Calculated properties

With M11-L, we obtain for TiNiGe (P31m) a density of electronic states g(E) within roughly 0.4 eV on either side of the Fermi level of 0.659 states/eV per atom.

With optB86b-vdW, we obtain for A15 Ta3Au (Pm-3n) a density of electronic states g(E) within roughly 0.4 eV on either side of the Fermi level of 1.121 states/eV per atom.

Calculations on ordered PtS0.75Se0.75Te0.5 (P1) with r2SCAN+D3(BJ) yield a density of electronic states g(E) within roughly 0.4 eV on either side of the Fermi level of 0.257 states/eV per atom.

Calculations on LaYMg2Cd4 (P4/mmm) with GAM yield a density of electronic states g(E) within roughly 0.4 eV on either side of the Fermi level of 0.651 states/eV per atom and an enthalpy of mixing ΔH_mix from the P4/mmm end members LaYCd6 and LaYMg6 of -26.96 meV/atom.